Calculated properties

| Compound | Symmetry | Case | Theory | Remark | Result |
|---|---|---|---|---|---|
| Gd-substituted wurtzite GaN (8.33% cation-site substitution) | - | (0001) film, biaxial strain ε = +3%, one Ga$_{44}$Gd$_{4}$N$_{48}$ quasirandom cell, lowest-lying unconstrained +P to −P path found, 48 f.u. | PBEsol | not checked against measurements | switching barrier 81.2 meV per formula unit |
| gas-phase reaction Mo(NMe2)6 + H2O → Mo(NMe2)5(OH) + HNMe2 | - | - | ωB97M(2)//PBE0-D3(BJ) | not checked against measurements | reaction enthalpy at 298 K -8.5 kJ/mol |
| cubic zinc-blende GaN with 4.17% of the cations substituted by Sc | - | zero pressure, one Ga$_{46}$Sc$_{2}$N$_{48}$ SQS | LDA | - | lattice constant a 4.471 Å |
| amorphous HfO2 with 6.7 OH per nm² | - | reaction O-[C3H9Si]* + HfCp2Me2 → O-Hf(C5H5)2Me* + [C3H9Si]Me (HfCp2Me2 = bis(cyclopentadienyl)dimethylhafnium) at a full inhibitor layer of (dimethylamino)trimethylsilane (bound by SiMe3(NMe2) + H* → SiC3H9* + C2H7N; 2.5 per nm²), 1.19 nm² cell | ωB97M-V//r2SCAN+rVV10 | not checked against measurements; from a constrained structure, not a true saddle; one patch of a glass that a learned potential made | transition-state energy (relative to the separated reactants) 2.87 eV; activation barrier (from the adsorbed state) 3.76 eV |
| the gas-phase dissociation ScF3⁻ → ScF2⁻ + F | - | - | ωB97M-V//ωB97X-D3(BJ) | not checked against measurements | dissociation energy at 0 K 6.58 eV |
| w-aluminium nitride | - | O$_{i}$, charge -1, spin 1/2, about Cs symmetry, nucleus: N with 4 Al at 1.84 to 1.96 Å, 2.41 Å from the atom with the most spin | PBEsol on HSE06 geometries | this charge is never the stable one | isotropic ¹⁴N hyperfine coupling a 21.8 MHz; axial ¹⁴N hyperfine coupling b (A∥ = a + 2b) 6.15 MHz; quadrupole coupling eQVzz/h of ¹⁴N 0.38 MHz; net spin on the atom (in its Voronoi cell) 0.122 electrons |
| two-atom system of uncharged Ge and Re in free space | - | zero of energy at infinitely separated atoms, lowest electronic state obtained | scalar-relativistic LDA | not checked against measurements; lacks spin-orbit coupling, which matters here | interaction energy (1.6 Å apart) 7.653 eV; interaction energy (1.8 Å apart) -0.441 eV; interaction energy (2 Å apart) -3.569 eV; interaction energy (2.2 Å apart) -4.364 eV |
| gas-phase dissociation Zr(MeCp)Me(OMe)⁺ → Zr(MeCp)(OMe) + CH3⁺ | - | - | ωB97M-V//ωB97X-D3(BJ) | not checked against measurements | dissociation energy at 0 K 7.07 eV |
| the reaction NBN* → BN* + N* on Mo(321) | - | - | RPBE//rev-vdW-DF2 | not checked against measurements | reaction energy (each species adsorbed separately) -0.10 eV |
| monoclinic zirconium(IV) oxide | P2$_{1}$/c | v$_{Zr}$, net spin moment: 0 μB for charge 0, 1 μB for charge -1 | r2SCAN | a lower electronic state was found; from an extrapolated curve; such values missed their lab check | relaxation energy (charge -1, from the geometry of charge 0) 3.63 eV |
| BaTaSe$_{3}$ | P6$_{3}$/mmc | r2SCAN-relaxed structure | HSE06 + Boltzmann transport with a constant mean free path | not checked against measurements; without dispersion, so weakly bound layers or chains may lie too far apart | transverse orbital magnetoresistance Δρ/ρ (averaged over three axes, with field times mean free path at 100 T nm) 0.55 %; transverse orbital magnetoresistance Δρ/ρ (averaged over three axes, with field times mean free path at 1000 T nm) 29 %; longitudinal orbital magnetoresistance Δρ/ρ (averaged over three axes, with field times mean free path at 100 T nm) 0.085 %; longitudinal orbital magnetoresistance Δρ/ρ (averaged over three axes, with field times mean free path at 1000 T nm) 4.1 % |
| amorphous SiO$_{2}$ film surface with an areal OH density of 4.1/nm² | - | reaction O-[C4H12NSi]* + MoCp2H2 → O-MoH(C5H5)2* + [C4H12NSi]H (MoCp2H2 = bis(cyclopentadienyl)dihydridomolybdenum) at a full inhibitor layer of bis(dimethylamino)dimethylsilane (bound by SiMe2(NMe2)2 + H* → SiC4H12N* + C2H7N; 2.1 per nm²), less one molecule per cell,, surface cell area 1.45 nm² | r2SCAN+rVV10 | an unconfirmed saddle; one patch of a glass that a learned potential made; the reference layer relaxed to a lower form; the slab has a lower form | Bader charge of the reacting O atom at the transition state -1.58 e; Bader charge of the reacting Si atom at the transition state 2.95 e; Bader charge of the reacting Mo atom at the transition state 1.47 e; Bader charge of the reacting H atom at the transition state -0.66 e |